HISS + one-dimensional multiphonon theory with HSE06 coupling run on beta-Ga2O3 (No. 12), Ca_Ga, on the Ga site with 6 O neighbours at a mean 2.00 Å, net spin 2 μB at charge +1 and 1 μB at charge 0, in a metastable form at charge 0 (remark: the host also self-traps holes; near or past the s-wave limit, so it only shows fast capture; such values missed their lab check badly, and real capture can be far faster) finished: σp (direct multiphonon, 300 K, q = 0) = 1.1e-14 cm²
r²SCAN ΔSCF on r²SCAN+rVV10 geometries run on OH-terminated amorphous SiO2 (4.1 OH nm⁻²), F atom (in F2Ge; bonded to Ge; one of 2 alike) of the adsorbed product of the step O-H* + O-GeF3* → (O)2GeF2* + HF (earlier: GeF4 binds at O-H and loses F as HF), coverage 0.69 per nm² (remark: its lab check passed, but had no case like this; one small patch, and a learned potential made the glass; the surface is metastable, as it has a lower form; the product may have lower forms) finished: binding energy Eb of the fluorine 1s level with respect to the vacuum level of the surface without adsorbates (calibrated to one measured line) = 692.76 eV
HSE06 ΔSCF on r²SCAN geometries run on a-In-Zn-O (cation ratio In:Zn = 1:3), In atom (with a share of the trapped electrons; neighbours O at 2.08, 2.09 and 2.17 Å; nearest metal In at 3.04 Å; 1.5 Å from the defect) at an O vacancy (charge 0; the missing O was bonded to 2 In and 2 Zn; nearest metals In at 1.5 Å, In at 2.0 Å, Zn at 2.5 Å, Zn at 2.9 Å and Zn at 3.0 Å) (remark: not checked against measurements; a learned potential made the glass; includes a lasting rearrangement of the glass) finished: indium 3d core-level binding energy minus its mean value in the film without defects = -0.65 eV
HSE06 ΔSCF on r²SCAN+rVV10 geometries run on bare, unpassivated (-111) surface of the monoclinic polymorph of HfO2, N atom (bonded to 2 C and Si, and to Hf of the surface; one of 2 alike) of intact adsorbed SiH(NMe2)3, coverage 0.76 per nm² (remark: not checked against measurements) finished: N 1s BE shift relative to N coordinated to 2 C and one Si in tris(dimethylamino)silane (TDMAS) vapor = 0.22 eV
HSE06 ΔSCF on r²SCAN+rVV10 geometries run on hydroxylated (-111) surface of monoclinic ZrO2 with 4.5 bridging OH groups per nm², C atom (in C12H10Co2O6; bonded to 3 C and Co) of reacted dicobalt hexacarbonyl tert-butylacetylene (rearranged), coverage 0.75 per nm² (remark: its lab check passed, but had no case like this; other products may be lower) finished: binding energy Eb of the carbon 1s level with respect to the vacuum level of the surface without adsorbates (calibrated to one measured line) = 289.81 eV
PBEsol on rescaled r²SCAN geometries run on TiSi2 (No. 63), C bound to the Ti vacancy, C next to 3 Si and 2 Ti (remark: not checked against measurements) finished: ZPE-uncorrected E_bind(C_i–vacancy) with attraction taken as positive = 0.58 eV, zero-point-corrected vacancy binding energy E_bind of interstitial C (ZPE from r2SCAN, positive when binding is favorable) = 0.58 eV
r²SCAN on HSE06 geometries run on tetragonal SrTiO3, Pt_Ti, charge -1, spin 1/2, about C1 symmetry, nucleus: Ti with 6 O at 1.81 to 2.06 Å, 3.94 Å from the atom with the most spin (remark: not checked against measurements; some of the distortion may be the host's own) finished: ⁴⁷Ti quadrupolar coupling constant = -32.1 MHz
r²SCAN run on hexagonal La2O3 (No. 164), Al_La-Hf_La pair, charge +1, C1 but nearly Cs symmetry, local vibrational mode: the 3rd highest of 5 (remark: its lab check passed, but had no case like this) finished: ν_harm = 636 cm-1
HSE06+D3(BJ)//r²SCAN+rVV10 run on 6-atom iron cluster supported on monolayer PtSe2 in the 1T phase, lowest form found, unreacted with the surface (remark: the same calculation in r2SCAN+rVV10 missed its lab check; a larger cell may hold a lower, longer shape; rests on an intact structure that is metastable against reacting with the surface; the flat form may be barely stable, or a saddle; the flat form isn't level) finished: island binding energy per atom with respect to well-separated adatoms (> 0 if bound) = 0.67 eV, energy released per atom on forming the adsorbed cluster from free gas-phase atoms (positive if exothermic) = 2.26 eV
PBEsol on HSE06 geometries run on SiO2 on relaxed Si0.25Ge0.75(001), Ge dangling bond (backed by two Si and one Ge) (charge -1; 0.9 Å into the Si0.25Ge0.75 from the interface; nearest its centre are Ge at 0.0 Å, Si at 2.4 Å and Si at 2.5 Å) in a stack (remark: atoms' shifts narrowly missed their lab check; one small model of the interface; the alloy is an ordered stand-in) finished: initial-state Ge 2p BE with the defect minus that without it, for one atom 0.0 Å from the defect center = -0.96 eV, initial-state Si 2p BE with the defect minus that without it, for one atom 2.4 Å from the defect center = -0.47 eV, initial-state Si 2p BE with the defect minus that without it, for one atom 2.5 Å from the defect center = -0.48 eV, initial-state Ge 2p BE with the defect minus that without it, for one atom 2.5 Å from the defect center = -0.48 eV, defect-induced O 1s XPS binding energy shift in the initial-state approximation for the one atom of the lower-valued of 2 types located 3.1 Å from the center of the defect = -0.43 eV, change in O 1s binding energy on introducing the defect (initial-state model, single atom, higher in value of 2 kinds of site 3.1 Å from the defect centre) = -0.32 eV
PBEsol ΔSCF on HSE06 geometries run on amorphous Al2O3/amorphous SiO2 heterostructure, O atom (bonded to 1 Si at 1.69 Å and 2 Al at 1.87 to 1.88 Å; 2.8 Å from the defect's centre; 0.1 Å into the amorphous SiO2 from the interface) at an O vacancy with added 2 H (charge +2; 1.8 Å into the amorphous Al2O3 from the interface) in a stack (remark: atoms' shifts narrowly missed their lab check; one small model of the interface; includes a wider rearrangement of the stack) finished: O 1s CLS vs. the same atom with the defect absent = 1.60 eV, initial-state part of the defect-induced O 1s BE shift (same atom, with vs. without the defect) = 1.62 eV, ΔEB^final(O 1s), screening term only, vs. the same atom without the defect = -0.02 eV
DD-RSH-CAM run on 2H-MoTe2 (No. 194), Fe_Mo (remark: this charge state isn't settled) finished: nearest-neighbor Fe-Te distance (charge state -2) = 2.68 Å, distance of the Fe atom from the lattice site, charge -2 = 0.03 Å
transition-state theory on RPBE with r²SCAN+rVV10's prefactor run on a single Pd adatom on Cu(110) (remark: the same calculation in r2SCAN+rVV10 missed its lab check on barriers) finished: per-path rate constant for hopping in the direction with the second-lowest barrier at 25 °C = 8.2e-11 s⁻¹, per-path rate constant for hopping in the direction with the second-lowest barrier at 100 °C = 2.8e-06 s⁻¹, per-path rate constant for hopping in the direction with the second-lowest barrier at 250 °C = 0.40 s⁻¹, per-path rate constant for hopping in the direction with the second-lowest barrier at 400 °C = 300 s⁻¹
HSE06 on r²SCAN geometries run on a-Ga-Zn-O (cation ratio Ga:Zn = 2:1), O atom (bonded to 2 Ga and 1 Zn at 1.87 to 1.96 Å), defect-free, quenched sample 4 (remark: such values missed their lab check; a learned potential made the glass) finished: ¹⁷O NMR quadrupolar coupling parameter C_Q = 5.31 MHz
r²SCAN run on a-In-Ga-O (cation ratio In:Ga = 3:1), O atom (bonded to 4 In; 2.83 Å from the defect) at interstitial H (charge -1; as H on metal; nearest metals In at 1.9 Å, In at 2.0 Å, Ga at 2.7 Å, In at 3.2 Å and In at 3.2 Å) (remark: such values missed their lab check; a learned potential made the glass; usually not the lowest form at this charge; includes a lasting rearrangement of the glass) finished: ¹⁷O NMR quadrupolar coupling parameter C_Q = -0.93 MHz, EFG asymmetry parameter η = 0.65
PW6B95-D3(BJ)//ωB97X-D3(BJ) run on the gas-phase ligand exchange Hf(CH3)2F2 + Al(CH3)3 → Hf(CH3)3F + Al(CH3)2F (remark: not checked against measurements) finished: reaction enthalpy ΔHr (298 K) = 33.7 kJ mol⁻¹